Task: estimate the r²SCAN result for Ta impurity in the Σ17 (410)/[001] symmetrical tilt grain boundary of fcc Cu (ground-state solute position, one solute per 0.79 nm² of boundary).
Answer: shortest Ta-Cu distance from the solute 2.66 Å, Bader charge of the Ta solute 1.27 e and Voronoi volume of the Ta solute 15.0 Å³

Task: estimate the r2SCAN+rVV10 result for the removal of one surface atom as NO(g) on initially bare ZrN(100), after replacing 9.5 N per nm² by O (0.84 nm² cell) (remark: not checked against measurements; an upper bound).
Answer: removal energy (at the easiest site found, with any ligands taken from the surface) 10.14 eV

Q: What does r2SCAN ΔSCF give for a lithium interstitial adjacent to silicon-site gallium (Liᵢ–Ga_Si) in alpha-quartz O₂Si in P3₂21, No. 154 (charge 0, atom: O with 1 Si at 1.60 Å, 1 Ga at 1.86 Å and 1 Li at 1.91 Å, 1.9 Å from the defect) (remark: such values missed their lab check)?
A: The core-level O 1s binding-energy shift (relative to the perfect crystal) is -0.86 eV, the initial-state part of the O 1s shift (relative to the perfect crystal) is -0.48 eV and the final-state (screening) part of the O 1s shift (relative to the perfect crystal) is -0.38 eV.

Q: What does r2SCAN+rVV10 give for an unsupported (100) nanosheet comprising 3 cationic layers of orthorhombic Pca21-ZrO₂ (c as the polar axis, unpassivated) (remark: not checked against measurements; it may have no barrier to the lower form; only metastable)?
A: The mean bond length of O bound to 2 cations (at the face with the lower vacuum level) is 2.03 Å, the mean Bader charge of O bound to 2 cations (at the face with the lower vacuum level) is -1.27 e, the mean bond length of O bound to 3 cations (at the face with the lower vacuum level) is 2.10 Å and the mean Bader charge of O bound to 3 cations (at the face with the lower vacuum level) is -1.34 e.

Task: estimate the rev-vdW-DF2 result for the reaction WBr5(g) + 5/2 CH3CH(CH3)OH(g) → W(s) + 5/2 CH3C(CH3)O(g) + 5 HBr(g) (remark: this method missed its lab check, putting depositions too far uphill).
Answer: electronic reaction energy 2.75 eV, reaction free energy with each gas at 1 bar (200 °C) -0.72 eV, reaction free energy with each gas at 1 bar (300 °C) -1.30 eV and reaction free energy with each gas at 1 bar (400 °C) -1.89 eV

Task: estimate the HSE06 result for zinc-site vanadium in OZn (μ_tot(q = +3) = 0 μB, μ_tot(q = +2) = 1 μB).
Answer: transition level above valence band (+3/+2) 0.68 eV and transition level below conduction band (+3/+2) 1.86 eV

Q: What does r2SCAN+rVV10 give for the short-circuited Cr/PbZr₀.₅Ti₀.₅O₃/Cr heterostructure (tetragonal P4mm film, all layers (001)-oriented) (16 cation planes thick, ending in (Zr,Ti)O2 below and PbO above, ordered alloy, bcc Cr strained to fit the film, abrupt single-domain model, polarized away from the top interface, planes counted from the interface that the polarization points away from) (remark: not checked against measurements)?
A: The mean cation Bader charge in cation plane 7 is 1.40 e, the mean cation Bader charge in cation plane 8 is 2.46 e, the mean cation Bader charge in cation plane 9 is 1.40 e, the mean cation Bader charge in cation plane 10 is 2.46 e, the mean cation Bader charge in cation plane 11 is 1.40 e and the mean cation Bader charge in cation plane 12 is 2.46 e.

Q: What does PBE0-D3(BJ)//ωB97X-D3(BJ) give for electron attachment to an isolated BCl₂(NiPr₂) molecule with dissociation into neutral BCl₂ and the NiPr₂⁻ anion (remark: not checked against measurements)?
A: The thermochemical threshold energy at 0 K is 4.41 eV.

Q: What does PBEsol give for Pd_5 cluster adsorbed on Al(111) (lowest-energy geometry found, no chemical reaction with the support) (remark: the same calculation in r2SCAN+rVV10 missed its lab check; a larger cell may hold a lower, longer shape; rests on an intact structure that is metastable against reacting with the surface)?
A: The binding energy per atom against isolated adatoms (positive if bound) is 0.22 eV, the energy to detach one atom as an isolated adatom is 0.32 eV, the energy per atom relative to the bulk metal is -0.45 eV, the binding energy per atom against free atoms (positive if bound) is 4.90 eV and the energy to split into adsorbed clusters of 3 and 2 atoms is 0.43 eV.

Q: What does rev-vdW-DF2 give for an ordered monolayer of the phosphonic acid C8H19O3P (R-PO(OH)2 → RPO3H* + H*, R = octyl, H* on a surface anion) on bare β-Ga2O3(010) (2.91 molecules per nm², 2 per cell) (remark: not checked against measurements; the uncoated surface has a lower, rebuilt form; protons moved, so the layer isn't quite the equation's product; includes a rearrangement of the surface)?
A: The reaction energy per molecule (from the uncoated surface and the gas, negative if favourable) is -4.30 eV and the reaction energy per area (from the uncoated surface and the gas, negative if favourable) is -12.5 eV/nm².

Task: estimate the rev-vdW-DF2 result for SiCl₄* → SiCl₃* + Cl* on the Ni-terminated (100) surface of δ-Ni₂Si (b < a < c setting) with 2.9 PF₃/nm² preadsorbed (surface cell area 1.05 nm²) (remark: this method missed its lab check on clean surfaces' barriers; the layer rearranges into a higher form than its reference, and a lower one may exist; the saddle is mainly another motion than the bond's breaking; the clean surface's value is doubtful).
Answer: energy of the transition state less that on the clean surface, both relative to the gas 0.35 eV

Task: estimate the r2SCAN+rVV10 result for tetragonal (P42/nmc) ZrO2 with Ca on 3.12% of the cation sites and W on 3.12% of the cation sites (stress-free, one quasi-random Zr30CaWO64 cell).
Answer: mean Born effective charge of Ca 2.52 e, mean Born effective charge of Zr 5.45 e, mean Born effective charge of W 6.19 e and mean Born effective charge of O -2.69 e

Q: What does rev-vdW-DF2 give for the dissociation of Co(CH₂CHCH₂)(CO)₃* into Co(CO)₃* and CH₂CHCH₂* on the Co/Si-terminated CoSi(100) surface precovered with 14.1 Si atoms per nm² (surface cell area 1.56 nm²) (remark: the barrier may be far too high, as the path may not begin at the reactant's lowest pose; the surface itself rearranges; DFT didn't follow the whole path)?
A: The Co-C distance in the transition state (breaking bond) is 2.11 Å, the magnitude of the transition state's imaginary frequency (rigid slab) is 86 cm-1, the net Bader charge on the adsorbate in the transition state is -0.03 e and the zero-point correction to the forward barrier is -0.05 eV.

Task: estimate the HSE06 result for a tungsten interstitial (Wᵢ) in sapphire (Al₂O₃) (μ_tot(q = +2) = 2 μB, μ_tot(q = +1) = 1 μB) (remark: such values missed their lab check).
Answer: relaxation energy (charge +2, from the geometry of charge +1) 1.11 eV, Huang Rhys factor (charge +2, from the geometry of charge +1) 13, effective phonon energy (charge +2, along the +2/+1 configuration coordinate) 77 meV, relaxation energy (charge +1, from the geometry of charge +2) 1.10 eV, Huang Rhys factor (charge +1, from the geometry of charge +2) 13 and effective phonon energy (charge +1, along the +2/+1 configuration coordinate) 76 meV

Q: What does rev-vdW-DF2//r2SCAN+rVV10 give for the etch step COF2(g) → COF (on 1 O) + F (on 1 W) (COF2 breaking its C-F bond) on bare (001) surface of monoclinic WO₃ (1.08 nm² surface cell) (remark: not checked against measurements)?
A: The activation barrier (from the adsorbed state) is 0.97 eV, the transition-state energy (relative to the separated reactants) is 0.39 eV, the reverse barrier is 0.87 eV and the overall barrier (largest rise from any state to a later one) is 0.97 eV.

Task: estimate the r2SCAN ΔSCF on HSE06 geometries result for an O atom (bonded to 3 In at 2.04 to 2.11 Å; 2.9 Å from the defect's centre; 3.2 Å into the amorphous In2O3 from the interface) at an In vacancy with added 3 H (charge 0; 3.4 Å into the amorphous In2O3 from the interface) in a stack of amorphous HfO2 on amorphous In2O3 (remark: atoms' shifts narrowly missed their lab check; one small model of the interface; includes a wider rearrangement of the stack).
Answer: core-level O 1s binding-energy shift (relative to the mean line inside the amorphous In2O3 without the defect) -0.35 eV

Q: What does rev-vdW-DF2//r2SCAN+rVV10 give for the etch step (*N)2(*NH)SiF + HF(g) + H2O(g) → (*N)(*NH)SiF2 + *NH + H2O(g) (HF breaking the Si-N back bond (to *N), with H2O as the proton's relay) on β-Si₃N₄(0001) surface with 6.0 NH₂ and 6.0 NH groups per nm² (1.50 nm² surface cell) (remark: not checked against measurements)?
A: The co-adsorption energy of both molecules before reaction (negative if bound) is -1.29 eV, the reaction energy (from the separated reactants to the separated products) is 0.25 eV, the reaction energy (from the separated reactants to the separated products, at the best site found) is -0.18 eV and the reaction energy (from the separated reactants to the adsorbed products, before desorption) is -0.20 eV.

Task: estimate the PBEsol result for Mo on the Ni site at the coincidence interface between NiAl(110) and O-terminated α-quartz SiO₂(0001) (interfacial solute density of one atom per 1.74 nm², 15:8 surface cells in coincidence at 30°, SiO₂ side strained by 2.9% and 0.8%) (remark: not checked against measurements; an idealized interface, with no sites tried inside the SiO2; the partner has distorted).
Answer: segregation energy from a substitutional site in bulk NiAl (negative if bound) (most stable site) -0.92 eV

Task: estimate the rev-vdW-DF2 result for the transition state for diffusion of O into the Mo/Si-terminated tetragonal MoSi2(110) surface (O areal density 1.9 nm⁻², path endpoints: lowest-energy subsurface sites ≤ 2.15 Å and 2.15–4.3 Å deep).
Answer: vibrational frequency of O in the fixed host (lower of two modes across the path) 318 cm⁻¹ and vibrational frequency of O in the fixed host (higher of two modes across the path) 597 cm⁻¹

Q: What does r2SCAN+rVV10 give for Cl-adsorbed Pd(100) (θ = 13.2 Cl/nm², initially adsorbate-free surface) (1.21 nm² surface cell) (remark: a rebuilt layer, which a real surface needn't reach; from a provisional projection; its electronic state is in doubt; r2SCAN+rVV10's magnetism here may be an artefact)?
A: The mean ICOHP of the intact back bonds to Pd before the modification (surface Pd bonded to 1 Cl of the added atoms) is -0.89 eV and the mean ICOHP of the intact back bonds to Pd after the modification (surface Pd bonded to 1 Cl of the added atoms) is -0.86 eV.

Q: What does r2SCAN with a full core hole give for an O atom (neighbours Ga at 1.89 Å (which has 5 O), Zn at 2.07 Å (5 O), Zn at 2.09 Å (4 O), In at 2.14 Å (5 O)) in amorphous mixed oxide of indium, gallium and zinc in the atomic proportions 2:1:1 (quenched structure 6, no defects, broadening of 1 eV, energy axis shifted so the ZnO peak matches experiment) (remark: such values missed their lab check; a learned potential made the glass)?
A: The onset of the O K-edge absorption (where the cross-section reaches 0.25 Mb) is 532.36 eV, the centroid of the O K-edge absorption (over 528 to 548 eV) is 538.38 eV, the peak energy of the O K-edge absorption (1st of 2 peaks) is 534.4 eV and the peak energy of the O K-edge absorption (2nd of 2 peaks) is 537.1 eV.

Task: estimate the r2SCAN ΔSCF result for a Zn atom (with a share of the trapped electrons; neighbours O at 1.96 and 1.98 Å; nearest metal Zn at 2.35 Å; 3.87 Å from the defect) at interstitial H (charge -1; as a hydroxyl; nearest metals Zn at 2.4 Å, Zn at 2.5 Å, Zn at 2.6 Å, Zn at 2.6 Å and Zn at 2.8 Å) in amorphous Ga-Zn oxide (Ga:Zn = 1:5) (remark: not checked against measurements; a learned potential made the glass; it may ionize in a larger cell; metals trap two of the electrons, and in HSE06 such forms are almost never as stable as charge +1; includes a lasting rearrangement of the glass; without the cell's charged background, about 0.2 eV higher per unit of positive charge).
Answer: core-level Zn 2p binding-energy shift (relative to its element's mean in the defect-free film) 0.11 eV

Q: What does DD-RSH-CAM give for carbon-site chromium (Cr_C) in CN₄Si₂ in Aea2, No. 41?
A: The distance from the Cr atom to its nearest neighbour, N (charge +2) is 1.79 Å, the displacement of the Cr atom from the lattice site (charge +2) is 1.36 Å, the distance from the Cr atom to its nearest neighbour, N (charge +1) is 1.70 Å, the displacement of the Cr atom from the lattice site (charge +1) is 1.08 Å, the distance from the Cr atom to its nearest neighbour, N (charge 0) is 1.65 Å and the displacement of the Cr atom from the lattice site (charge 0) is 1.03 Å.

Q: What does PBEsol give for Sn-substituted Pca2₁ ZrO₂, 6.25% of cation sites ((111) film with ε_xx = ε_yy = -2% in the film plane, one Zr₃₀Sn₂O₆₄ SQS supercell, homogeneous reversal via space group Pbcm, O atoms traversing the cation planes) (remark: the same calculation in r2SCAN+rVV10 missed its lab check; real films switch at far lower fields)?
A: The intrinsic coercive field from the path's steepest slope (forward) is 13.0 MV/cm and the intrinsic coercive field from the path's steepest slope (backward) is 13.1 MV/cm.